an O vacancy holding one H in amorphous In-Zn oxide (In:Zn = 1:2), charge +1, with H bonded to Zn at 1.75 Å, Zn at 2.06 Å, In at 2.13 Å, and 2.77 Å from the nearest O by r2SCAN (remark: a learned potential made the glass; this method's wavenumbers just missed their lab check) -> ω$_{max}$ of H (harmonic) 1144 cm⁻¹, net charge on H by Bader partitioning -0.48 e
Bi adatom on suspended single-layer 1H-MoS$_2$ with a single Re_Mo substitution, where it lands, in a periodic sheet of 81 atoms by HSE06+rVV10 on r²SCAN+rVV10 geometries (remark: the spin state depends on the k-mesh) -> HOMO energy relative to the vacuum level on the atom's side -4.66 eV, lowest unoccupied eigenvalue aligned to the electrostatic vacuum potential on the atom's side -4.20 eV
wurtzite Al$_{0.75}$Sc$_{0.25}$N doped with Zr (6.25% of cation sites), charge-compensated by cation vacancies (2.08% of cation sites), stress-free, one quasi-random Al32Sc12Zr3N48 cell by LDA (remark: the same calculation in r2SCAN+rVV10 missed its lab check) -> ε∞ (E ⊥ c) 5.44, high-frequency relative permittivity ε$_∞$ along c 5.81
CH$_3$C(C)CH$_3$ on the (10-11) surface of ruthenium by RPBE//rev-vdW-DF2 (remark: the same calculation in rev-vdW-DF2 missed its lab check) -> formation energy referenced to gas-phase CH$_4$ and H$_2$ 3.48 eV
gas-phase ion-pair dissociation e⁻ + InCl$_2$Br → InClBr⁺ + Cl⁻ + e⁻ by r²SCAN-D4//ωB97X-D3(BJ) (remark: not checked against measurements) -> thermochemical reaction threshold ΔE(0 K) 8.09 eV
bare Cu(111) surface, Si2Cl6 adsorbed, 0.88 nm² cell by transition-state theory on optB88-vdW//r²SCAN+rVV10 (remark: not checked against measurements; a lower, reacted state exists) -> E$_a$(molecular desorption, 250 °C) in the Arrhenius rate law 0.57 eV, base-10 logarithm of the rate constant for desorption of the intact molecule in s⁻¹ at 150 °C 10.2, base-10 logarithm of the rate constant for desorption of the intact molecule in s⁻¹ at 250 °C 11.5, base-10 logarithm of the rate constant for desorption of the intact molecule in s⁻¹ at 350 °C 12.3, base-10 logarithm of the rate constant for desorption of the intact molecule in s⁻¹ at 450 °C 12.9
Mo–NO bond cleavage in adsorbed Mo(NO), giving Mo* + NO*, on Mo(110) by harmonic transition-state theory on rev-vdW-DF2 (remark: this method missed its lab check on barriers; a ligand is bound by another atom than usual) -> log10 of the rate constant of the forward reaction in s⁻¹ at 200 °C 7.3, log10 of the rate constant of the forward reaction in s⁻¹ at 300 °C 8.3, log10 of the rate constant of the forward reaction in s⁻¹ at 400 °C 9.0
NiF$_2$ surface with (110) orientation, reaction Ni* + 2 F* + Hhfac(g) → Ni vacancy + NiF(hfac)(g) + HF(g) at a top Ni atom (originally bonded to 5 F), 1.20 nm² cell by RPBE//r²SCAN+rVV10 (remark: r2SCAN+rVV10 missed its lab check on which materials etch) -> ΔE$_{overall}$ per atom removed 2.20 eV
a-Al$_2$O$_3$ with a surface OH coverage of 7.2 per nm², reaction O-H* + MoOF4 → O-MoOF3* + HF at a full inhibitor layer of bis(dimethylamino)dimethylsilane (bound by SiMe2(NMe2)2 + H* → SiC4H12N* + C2H7N; 1.8 per nm²), less one molecule per cell,, 1.11 nm² cell, gas at 10 Pa by transition-state theory on r²SCAN+rVV10 (remark: not checked against measurements; its electronic state is in doubt; one patch of a glass that a learned potential made; the slab has a lower form; with estimated vibrations) -> log₁₀ of the Arrhenius prefactor for the surface reaction starting from the adsorbed state, in s⁻¹, at 400 °C 13.2, log10 of the fraction of impinging molecules that react at 400 °C 0.0
CH$_2$NH(ads) → CH$_2$N(ads) + H(ads) on Si-terminated Mo$_5$Si$_3$(110) by rev-vdW-DF2 (remark: this method missed its lab check) -> E$_a$ from the adsorbed reactant 1.49 eV, TS energy vs. gas-phase reactant -0.78 eV
gas-phase reaction CH3C(CH2)OH → CH3C(CH2)O + H by ωB97M(2)//PBE0-D3(BJ) -> 298 K enthalpy of reaction 353.7 kJ mol⁻¹
amorphous InGaZnO4, O atom (of a hydroxyl; neighbours In at 2.13 Å (which has 5 O), In at 2.17 Å (6 O); H at 0.985 Å; 0.98 Å from the defect) at an O vacancy holding two H (charge 0; as one H on metal and a hydroxyl; the missing O was bonded to 3 In; nearest metals In at 2.0 Å, In at 2.1 Å, In at 2.3 Å, Zn at 3.0 Å and Zn at 3.2 Å) by HSE06 ΔSCF on r²SCAN geometries (remark: a learned potential made the glass; it may ionize in a larger cell; includes a lasting rearrangement of the glass) -> O 1s chemical shift in binding energy, referenced to the average of all O sites in the defect-free film 1.10 eV